- K2SiS4 (space group P-1), temperature: 300: Boltzmann equation in the hybrid HSE06 avg. phonon linewidth/frequency (300 K, BTE, HSE06) 11.51 %
- trigonal W4V2CaS12 (space group P-31m, No. 162): r2SCAN+rVV10 formation energy -1.1 eV atom⁻¹
- rhombohedral Be6Cu7 (space group R-3m, No. 166), spin-orbit: if heavy: r2SCAN ωln 27.9 meV, clean-limit London penetration depth (r2SCAN, with any spin-orbit correction) 48 nm, coherence length ξ of the defect-free superconductor from r2SCAN, with any correction for spin-orbit interaction 1085 nm, r2SCAN λ⟨ω²⟩ with spin-orbit correction where applied 665 meV²
- TbMoN3 (space group I41): r2SCAN mean atomic volume 14 Å^3/atom
- monoclinic CuO (cupric oxide) (space group P2/m, No. 10): r2SCAN+U crystallographic density Dx 6.15 g/cm^3, signed distance to the hull of all other phases (positive above) -148 meV atom⁻¹; vs experimental value: CuO (tenorite, C2/c): density 6.5 g/cm³ (mineral specific gravity)
- goethite (iron oxyhydroxide): r2SCAN+rVV10 calculated band gap 1.4 eV
- trigonal La4S2Br3 (space group P-3m1, No. 164): anisotropic Eliashberg theory in r2SCAN superconducting transition temperature from anisotropic Eliashberg theory in r2SCAN, including any correction for spin-orbit coupling 1.2 K
- hexagonal InPt3As (space group P-6m2, No. 187), (0001) facet: r2SCAN+rVV10 (remark: perhaps lowered by a distortion) surface energy 0.8 J/m^2
- trigonal Lu2SrH4O2 (space group P-3m1, No. 164): HSE06 calculated smallest direct band-gap energy Eg,dir 3.85 eV
- CsCl-type CoHf: r2SCAN+rVV10 maximum local moment m_max 1.42 μB, spontaneous magnetization 0.36 T, absolute value of the spin polarization at EF 63 %, magnetic energy difference ΔE = E_other − EFM (lowest-energy other order) 34 meV per magnetic atom
- TlBi (space group Pmma): r2SCAN+rVV10 bulk modulus B 30 GPa
- FeGeO3(OH) (space group Pm): r2SCAN+U bulk modulus B 178 GPa
- rhombohedral Pt3La8Te5 (space group R-3m, No. 166): r2SCAN average interband ε2 from 800 to 2500 nm 22.8, average C_abs/V of a small sphere in water (λ = 700–1350 nm) 17.0 μm² per μm³, average C_abs/V of a small sphere in water (λ = 400–700 nm) 10.2 μm² per μm³
- 2H-CuInO2 (space group P63/mmc), (20-21) surface: r2SCAN+U (remark: may be polar) surface energy 1.2 J/m^2
- hexagonal SnPtMg (space group P-62m, No. 189): r2SCAN average interband ε2 from 800 to 2500 nm 42.4, average C_abs/V of a small sphere in water (λ = 700–1350 nm) 4.1 μm² per μm³, average C_abs/V of a small sphere in water (λ = 400–700 nm) 20.6 μm² per μm³
- monoclinic MgCu2S3 (space group Cc, No. 9): r2SCAN crystallographic density Dx 3.60 g/cm^3, signed distance to the hull of all other phases (positive above) 102 meV atom⁻¹, cohesion energy 3.71 eV atom⁻¹, DOS at EF 0.68 per eV per atom
- rhombohedral Zr3N2 (space group R-3c, No. 167), (01-12) facet: r2SCAN surface energy 2.0 J/m^2
- tetragonal Zr4Hf3ThO16 (space group I-4m2, No. 119): HSE06 calculated band gap 5.7 eV
- orthorhombic ZnSeS2 (space group Ama2, No. 40): r2SCAN mean atomic volume 23 Å^3/atom
- orthorhombic ZrY2O5 (space group Cmcm, No. 63): r2SCAN magnetization M 0.0 μB/atom
- NdCrB4 (space group Cmmm), (110) surface: r2SCAN surface energy 2.5 J/m^2
- tetragonal RhSr2 (space group I4/m, No. 87): r2SCAN formation energy -0.1 eV atom⁻¹
- K2Cd6Te7 (space group P42nm): r2SCAN+rVV10 frequency of the lowest-lying optic mode at the zone centre 11 cm^-1, highest vibrational frequency 203 cm^-1
- triclinic WTiZnLiO6 (space group P-1, No. 2): r2SCAN+rVV10 calculated smallest direct band-gap energy Eg,dir 1.25 eV
- orthorhombic Ni3FeB2 (space group Fmm2, No. 42): revTPSS magnetization M 0.0 μB/atom
- Mg3MoN4 (space group I-42m), temperature: 300: r2SCAN largest eigenvalue of κ_lat (r2SCAN, phonon BTE, T = 300 K) 43.03 W/m-K, direction-averaged phonon thermal conductivity of the isotopically pure crystal at room temperature from the Boltzmann transport equation with r2SCAN 46.23 W/m-K, τ_4ph⁻¹/τ_tot⁻¹ for heat-carrying modes (r2SCAN-BTE, T = 300 K) 2.2 %, thermal-conductivity-weighted median phonon mean free path at room temperature from r2SCAN BTE calculations 114.2 nm, lattice thermal conductivity along the a axis at room temperature from the Boltzmann transport equation with r2SCAN 43.03 W/m-K, lattice thermal cond. κ_latt ∥ b (T = 300 K, r2SCAN, Boltzmann eq.) 43.03 W/m-K
- rhombohedral BaLi4Se3 (space group R-3m, No. 166): r2SCAN+rVV10 mean atomic volume 22 Å^3/atom
- hexagonal YHSe (space group P-6m2, No. 187): r2SCAN magnetization M 0.0 μB/atom
- monoclinic AlHgCsTe3 (space group C2/c, No. 15): r2SCAN mean atomic volume 39 Å^3/atom
- Pt7Te2Se6 (space group P-3m1), spin-orbit: if heavy: the Boltzmann equation for a metal (r2SCAN, scaled by Ziman's formula, with PBEsol's spin-orbit correction) r2SCAN Ziman electron-phonon resistivity at 77 K, SOC-corrected where applicable 6.13 uOhm cm
- rhombohedral Ru3Y2Ge (space group R-3m, No. 166): r2SCAN crystallographic density Dx 8.60 g/cm^3, signed distance to the hull of all other phases (positive above) 85 meV atom⁻¹, cohesion energy 5.64 eV atom⁻¹, DOS at EF 0.71 per eV per atom
- orthorhombic Ga3P4H3 (space group Cmc21, No. 36): HSEsol high-frequency dielectric constant 7.25, frequency of the lowest-lying optic mode at the zone centre 75 cm^-1, highest optical phonon frequency for q → 0 including the nonanalytic term 2433 cm^-1